- Mg14NiSn (#187), neutral V_Mg (next to 10 Mg and 2 Sn), vs. pure elements, 32 atoms/cell: PET-OMat-S (machine-learned potential) formation energy 0.70 eV
- AgCuAl6 (#225), neutral O_i, vs. pure elements, 32 atoms/cell: PBEsol formation energy -3.49 eV
- Ca2IrPt3Al4 (#115), neutral V_Al (site 1 of 3), vs. pure elements, 30 atoms/cell: r²SCAN formation energy 2.21 eV
- MnSnSb2O8 (#65), neutral O_i, vs. pure elements, 24 atoms/cell: r²SCAN (remark: not the ground state) formation energy 2.42 eV
- RaCd2P2 (#139), neutral V_Cd, vs. pure elements, 25 atoms/cell: HSE06 (remark: doubtful: it includes the strain energy of another functional's geometry) formation energy 2.09 eV
- Pt2PdSi4 (R-3m), neutral Si interstitial, 28-atom cell, from the pure elements: PBEsol formation energy 0.84 eV
- Mg2Ni3B (#166), neutral Ni_Mg, vs. pure elements, 24 atoms/cell: LDA (remark: doubtful: it includes the strain energy of another functional's geometry) formation energy 0.80 eV
- ordered Ba0.25Ca0.75Al2 (#160), neutral Ba_Ca (next to 12 Al, 3 Ba and 1 Ca), vs. pure elements, 48 atoms/cell: rVV10 (remark: doubtful: it includes the strain energy of another functional's geometry) formation energy 0.32 eV
- Y3HfNi8 (R3m), neutral Y vacancy (next to 3 Hf, 12 Ni and 1 Y), 36-atom cell, from the pure elements: r2SCAN+rVV10 formation energy 0.60 eV
- MnSn2SbO8 (#65), neutral V_Sn, vs. pure elements, 24 atoms/cell: AM05 (remark: doubtful: it includes the strain energy of another functional's geometry) formation energy 6.64 eV
- Ti6PdSn (#200), neutral V_Ti, vs. pure elements, 32 atoms/cell: r2SCAN-L (remark: doubtful: it includes the strain energy of another functional's geometry) formation energy 2.14 eV
- MgPb2SnTe4 (#10), neutral Mg_Pb (site 2 of 2), vs. pure elements, 32 atoms/cell: PBEsol formation energy -0.69 eV